First-principles data

Calculations on the (110) surface plane of TiCrIrZn [F-43m] (8.5 Å film) with MACE-MPA-0 (machine-learned potential) yield a surface energy of 1.88 J/m2.
With GGA-PBEsol, we obtain for the (001) surface plane of KHSe3 [P-1] (6.3 Å film) a surface energy of 0.22 J/m2.